Calculated properties

r²SCAN on a learned potential's paths gives Ru diffusing interstitially in tetragonal Nb<sub>2</sub>Ru<sub>5</sub>GaB<sub>2</sub> [P4/mbm, #127] (path: the easiest that leads in all three directions) an E<sub>m</sub> (3D) of 1.66 eV.
r²SCAN+rVV10 on a learned potential's paths gives La migration by the vacancy mechanism in La5Bi3 [P63/mcm] (path: the easiest that leads in all three directions) an E<sub>m</sub> (3D) of 2.06 eV.
r²SCAN on a learned potential's paths predicts that migration of the Co vacancy in χ-WCo<sub>3</sub> (path: the easiest that leads in all three directions) has an E<sub>m</sub> (3D) of 1.68 eV.
r²SCAN on a learned potential's paths gives Sr migration by the interstitial mechanism in scheelite SrWO4 [I41/a] (charge: 2, path: the easiest that leads in all three directions) an E<sub>m</sub> (3D) of 1.47 eV.
r²SCAN on a learned potential's paths predicts that migration of the Al vacancy in hexagonal WAl<sub>5</sub> [P6<sub>3</sub>22, #182] (path: the easiest that leads in all three directions) has an E<sub>m</sub> (3D) of 0.85 eV.
r²SCAN on a learned potential's paths predicts that migration of the Ca vacancy in perovskite calcium titanate [Pnma, #62] (ion charge: 2, path: the easiest that leads in all three directions) has an E<sub>m</sub> (3D) of 3.11 eV.
r²SCAN on a learned potential's paths gives migration of the Ni vacancy in tetragonal LuNi<sub>4</sub>As<sub>2</sub> [P4<sub>2</sub>/mnm, #136] (path: the easiest that leads in all three directions) an E<sub>m</sub> (3D) of 1.10 eV.
r²SCAN on a learned potential's paths gives Si diffusing interstitially in CrB-type yttrium monosilicide (path: the easiest that leads in all three directions) an E<sub>m</sub> (3D) of 1.22 eV.
r²SCAN on a learned potential's paths gives migration of the Al vacancy in tetragonal MgAl<sub>2</sub> [I4<sub>1</sub>/amd, #141] (path: the easiest that leads in all three directions) an E<sub>m</sub> (3D) of 1.10 eV.
r²SCAN on a learned potential's paths gives migration of the S vacancy in tetragonal Zn<sub>3</sub>BeS<sub>4</sub> [I-42m, #121] (ion charge: -2, path: the easiest that leads in all three directions) an E<sub>m</sub> (3D) of 1.80 eV.
r²SCAN on a learned potential's paths gives Ag migration by the vacancy mechanism in Ag3PS4 [Pmn21] (charge: 1, path: the easiest that leads in all three directions) an E<sub>m</sub> (3D) of 0.42 eV.
r²SCAN on a learned potential's paths gives Ba migration by the interstitial mechanism in BaRu2O6 [P-31m] (charge: 2, path: the easiest that leads in all three directions) an E<sub>m</sub> (3D) of 3.53 eV.
r²SCAN on a learned potential's paths predicts that migration of the O vacancy in orthorhombic Ti<sub>3</sub>RuO<sub>8</sub> [Immm, #71] (path: the easiest that leads in all three directions) has an E<sub>m</sub> (3D) of 1.20 eV.
r²SCAN on a learned potential's paths gives migration of the Sr vacancy in orthorhombic strontium orthostannate (Sr<sub>2</sub>SnO<sub>4</sub>) [Cmce, #64] (ion charge: 2, path: the easiest that leads in all three directions) an E<sub>m</sub> (3D) of 3.33 eV.
r²SCAN on a learned potential's paths gives Ag diffusing interstitially in chalcopyrite silver aluminium selenide [I-42d, #122] (ion charge: 1, path: the easiest that leads in all three directions) an E<sub>m</sub> (3D) of 0.07 eV.
r²SCAN on a learned potential's paths gives Ag migration by the interstitial mechanism in La3AgGeS7 [P63] (charge: 1, path: the easiest that leads in all three directions) an E<sub>m</sub> (3D) of 0.60 eV.